Within GAM, Al2 As3 Ga2 P1 (space group No. 25) is found to have a cell volume per atom of 23.3 Å^3/atom.